Computed values

r2SCAN meta-GGA gives Zr substituting for Lu (site 2 of 3) in Lu2Te3 [R-3] (1 in 12) a ΔE_sub of 1.71 eV. PET-OMat-S+D3(BJ) (machine-learned potential) predicts that a P atom occupying a S lattice site (P_{S}) (site 1 of 6) in trigonal TiZrHfS6 [P3m1] (site fraction 1/24) has a ΔE_sub of 2.68 eV. MACE-MPA-0 (machine-learned potential) gives an In atom occupying a Zr lattice site (In_{Zr}) in orthorhombic perovskite ZrSrO3 [Pnma] (site fraction 1/8) a ΔE_sub of 6.30 eV. GGA-PBEsol predicts that Y substituting for V in rutile VO2 [P42/mnm] (1 in 8) has a ΔE_sub of -1.71 eV. HSE06 hybrid DFT gives Cu substituting for Zn in ZrZn [Pm-3m] (1 in 16) (remark: doubtful: it includes the strain energy of another functional's geometry) a ΔE_sub of 0.51 eV. PET-OMat-S (machine-learned potential) gives Mo substituting for Nb in WC-type NbN [P-6m2] (1 in 18) a ΔE_sub of 1.41 eV. r2SCAN+D3(BJ)-ATM predicts that an I atom occupying a Cl lattice site (I_{Cl}) in tetragonal TaCs2ClBr5 [I4mm] (site fraction 1/4) has a ΔE_sub of 1.02 eV. SevenNet-0+D3(BJ) (machine-learned potential) gives a N atom occupying an O lattice site (N_{O}) (next to 2 Ge) in orthorhombic AlYGeO5 [Pbam] (site fraction 1/20) a ΔE_sub of 4.49 eV. PET-MAD-S 1.6 (machine-learned potential) predicts that a S atom occupying a B lattice site (S_{B}) in tetragonal Mn2B [I4/mcm] (site fraction 1/8) has a ΔE_sub of 1.70 eV. vdW-DF-cx predicts that a La atom occupying a Sr lattice site (La_{Sr}) in trigonal Cu2AgSrSb2 [P-3m1] (site fraction 1/4) (remark: doubtful: it includes the strain energy of another functional's geometry) has a ΔE_sub of -0.62 eV. r2SCAN meta-GGA gives a Fe atom occupying a Rh lattice site (Fe_{Rh}) in orthorhombic PtRh2Zr5 [Fmmm] (site fraction 1/8) a ΔE_sub of 1.74 eV. rVV10 gives a Te atom occupying an As lattice site (Te_{As}) in trigonal ThLi2As2 [P-3m1] (site fraction 1/18) (remark: doubtful: it includes the strain energy of another functional's geometry) a ΔE_sub of 0.11 eV.